Computed values

Within GFN1-xTB (tight binding), CoNi₃GeSi₃ (space group Pm) (biaxial ε∥ = -1%, (001) plane) (remark: doubtful: it relaxed to a cell whose proportions differ from the given one's by over 8%) is found to have a mean atomic volume of 13.1 Å3/atom.

Within DFT (LDA), Ge2Si (space group I-4m2) (+2% biaxial strain in the (001) plane, other dimensions held) is found to have a minimum optical phonon frequency ω_min at the Γ point (imaginary modes negative) of 82.73 cm-1.

Within DFT-r2SCAN, Pd₂CoNiGe₂ (palladium cobalt nickel germanide) (space group P-6m2) is found to have a near-Fermi-level density of states (DOS, window half-width ≈ 0.2 eV) of 0.564 states/eV per atom.

Within LAK, NiCo2Si2 (space group P3m1) is found to have a theoretical band gap of 0.00 eV.

HfZrTiSe₆ (hafnium zirconium titanium selenide) (space group P3m1) was studied in DFT-PBEsol, where its mean atomic volume equals 20.4 Å3/atom.

Zr₄SiO₁₀ (space group R-3m) was studied in DFT-PBE (remark: doubtful: it includes the strain energy of another functional's geometry), where its formation energy per atom equals -2.96 eV/atom.

Within PET-OMAD-S (machine-learned potential), NbTi₃Si₃Ge (space group Pm) (remark: without LO-TO splitting) is found to have a highest Γ-point phonon frequency of 392 cm-1.

Within PET-OMat-S (machine-learned potential), W5Te8 (space group P-3m1) (remark: without LO-TO splitting) is found to have a highest Γ-point phonon frequency of 203 cm-1.

When MgTi2O5 (Cmcm) is measured, the formation enthalpy is -2508.1 kJ/mol (298 K). MgTi₂O₅ (magnesium titanium oxide) (space group Cmc2₁) was studied in r2SCAN+rVV10 (remark: doubtful: it includes the strain energy of another functional's geometry), where its formation energy per atom equals -3.34 eV/atom.

When CsH (Fm-3m) is measured, the band gap is 4.4 eV (at zero pressure). CsCl-type CsH (space group Pm-3m) ([110]–[001] shear strain: +2.25%) was studied in PBE0, where its theoretical band gap equals 4.17 eV.

ordered Hf₀.₅Zr₀.₅Se₂ (space group I-4m2) (uniaxial strain ε = -1.5% along [001]) was studied in DFT-PBE, where its minimum optical phonon frequency ω_min at the Γ point (imaginary modes negative) equals -27.98 cm-1.

K₃Cl₂Br (space group P-3m1) (+2% (0001) biaxial strain, out-of-plane dimension fixed) was studied in LDA (VWN), where its theoretical band gap equals 3.95 eV.